Crystal  Symmetry  Theory  Result
SrCa2O3  Immm  r²SCAN  formation energy from the elements -3.11 eV per atom
CuGaO2(11-20) covered by TcP3(100)  -  r²SCAN+rVV10  separation work 1.26 J/m^2; shortest distance across the interface 2.25 Å; interface dipole barrier 0.148 eV